Computed values

ScInCdAl [Pmmm]; DFT-PBEsol (remark: doubtful); mean carrier speed at the Fermi energy: 7.298 10⁵ m/s
AgCa₂In [P4/mmm, #123]; rev-vdW-DF2 (remark: doubtful); mean carrier speed at the Fermi energy: 4.885 10⁵ m/s
SnAs [P63/mmc]; DFT-PBEsol (remark: doubtful); mean carrier speed at the Fermi energy: 9.109 10⁵ m/s
AuCa₂Sn [P4/mmm, #123]; BLYP (remark: doubtful); mean carrier speed at the Fermi energy: 7.104 10⁵ m/s
AlCuRu₂ [P4/mmm, #123]; LAK (remark: doubtful); mean carrier speed at the Fermi energy: 3.796 10⁵ m/s
AuMo [Pmmn, #59], in the TaAu lattice; HSE03 (remark: doubtful); mean carrier speed at the Fermi energy: 4.207 10⁵ m/s
MoNb₂Zn [P4/mmm, #123]; rSCAN (remark: doubtful); mean carrier speed at the Fermi energy: 4.104 10⁵ m/s
AgAuIn₂ [Amm2, #38]; DFT-PBEsol (remark: doubtful); mean carrier speed at the Fermi energy: 11.42 10⁵ m/s
TaZn₃ [P4/mmm, #123]; hybrid DFT (HSE06) (remark: doubtful); mean carrier speed at the Fermi energy: 7.602 10⁵ m/s
W2RuNi [Pmm2], +1% uniaxial strain along [001]; DFT-PBEsol; mean carrier speed at the Fermi energy: 3.517 10⁵ m/s; E(ε) − E(0): 1.427 meV per atom; uniaxial stress (tension positive): 3.385 GPa
AlLaSi [P-6m2, #187], in the LaAlGe lattice; MS1 (remark: doubtful); mean carrier speed at the Fermi energy: 3.762 10⁵ m/s
Sr2CuSi [R3m]; HISS (remark: doubtful); mean carrier speed at the Fermi energy: 4.249 10⁵ m/s
CuGaSe₂ [P3m1, #156]; DFT-PBEsol (remark: doubtful); mean carrier speed at the Fermi energy: 2.710 10⁵ m/s
MoNi₂W [Pm, #6]; AM05 (remark: doubtful); mean carrier speed at the Fermi energy: 3.129 10⁵ m/s
PtZn₂ [P-3m1, #164]; PBEsol+SOC (remark: doubtful); mean carrier speed at the Fermi energy: 7.530 10⁵ m/s
GeTi [Cmcm, #63]; DFT (r2SCAN) (remark: doubtful); mean carrier speed at the Fermi energy: 2.795 10⁵ m/s
1T-PdSe2 [P-3m1], at 5 GPa; rev-vdW-DF2 (remark: doubtful); mean carrier speed at the Fermi energy: 5.737 10⁵ m/s
La2RuSe [P4/mmm]; r²SCAN+SOC (remark: doubtful); mean carrier speed at the Fermi energy: 3.152 10⁵ m/s
InTi₃ [Pm-3m, #221]; vdW-DF (remark: doubtful); mean carrier speed at the Fermi energy: 1.950 10⁵ m/s
GaIr₂Zn [P4/mmm, #123]; hybrid DFT (HSE06) (remark: doubtful); mean carrier speed at the Fermi energy: 11.64 10⁵ m/s
GeMoO₂ [C2/m, #12]; DFT (LDA); mean carrier speed at the Fermi energy: 6.150 10⁵ m/s; polycrystalline shear modulus in the Voigt-Reuss-Hill approximation: 87.45 GPa; Hill Young's modulus E_H: 224.1 GPa; polycrystalline Poisson's ratio ν (Hill average): 0.281; v_L (polycrystal): 6.284 km s⁻¹; polycrystalline shear wave velocity: 3.465 km s⁻¹
AgScSn₂ [P4/mmm, #123]; hybrid DFT (HSE06) (remark: doubtful); mean carrier speed at the Fermi energy: 7.083 10⁵ m/s
MgTi₂Zr [P4mm, #99]; hybrid DFT (HSE06) (remark: doubtful); mean carrier speed at the Fermi energy: 2.051 10⁵ m/s
C₂RhY [Amm2, #38]; DFT (r2SCAN) (remark: doubtful); mean carrier speed at the Fermi energy: 3.696 10⁵ m/s